DFT results

We ran r2SCAN ΔSCF on the Si–Li complex (Si_Zn–Li_Zn) in wurtzite zinc monoxide (P6_3mc, no. 186) (charge +1, atom: Li with 4 O at 1.92 to 2.22 Å, part of the defect) (remark: such values missed their lab check, which had only other elements) and found that its Li 1s XPS chemical shift vs. Li on the Zn site (q = -1) is 1.12 eV, its initial-state component of the Li 1s XPS chemical shift, referenced to lithium substituting for zinc in the -1 charge state is 1.07 eV and its final-state screening term in ΔEB(Li 1s) relative to Li_Zn(q = -1) is 0.05 eV.
We ran HSE06 ΔSCF on r2SCAN geometries on the Li–Ge complex (Li_i–Ge_Si) in c-elemental silicon (charge +1, atom: Li with 1 Ge at 2.44 Å and 9 Si at 2.45 to 2.76 Å, part of the defect) (remark: such values missed their lab check, which had only other elements; one k-point can split like atoms by about 0.3 eV) and found that its Li 1s XPS chemical shift vs. interstitial Li (q = +1) is 0.03 eV.